Compound, Symmetry, Case, Method, Remark, Electrical resistivity at 300 K [uOhm cm], measured
orthorhombic SiTa, "Immm, #71", -, r2SCAN meta-GGA, doubtful, 27.2, -
rhombohedral La2PSe, "R-3m, #166", -, DFT (PBEsol), -, 18.8, -
trigonal AgPt2, "P-3m1, #164", -, DFT (PBEsol), -, 7.9, -
delta-AuSn, -, +0.5% [11-20] uniaxial strain, r2SCAN meta-GGA, "doubtful: the k-mesh, or the interpolation on it, may be too coarse", 11.9, "unstrained AuSn (nickel arsenide structure, P63/mmc): resistivity 10 μΩ cm (298 K, approximate)"
rhombohedral GeIrSr2, "R3m, #160", -, DFT (PBEsol), -, 33.4, -
orthorhombic As2MoTa, "Imm2, #44", (100) in-plane biaxial strain of +2%, DFT (PBEsol), -, 27.9, -
hexagonal AsCaPt, "P-6m2, #187", -, DFT (PBEsol), -, 26.2, -
trigonal CdPt2, "P-3m1, #164", -, r2SCAN meta-GGA, -, 6.5, -
tetragonal AgPt, "P4/mmm, #123", 1/1 superlattice, r2SCAN meta-GGA, -, 7.0, -
tetragonal Au2BaSc, "P4/mmm, #123", -, DFT (PBEsol), -, 34.8, -
orthorhombic GePd2Sb, "Pmc21, #26", keeping the Rh2GeSb lattice, DFT (PBEsol), -, 24.0, -
orthorhombic AgPd3, "Cmmm, #65", -, r2SCAN meta-GGA, -, 8.2, -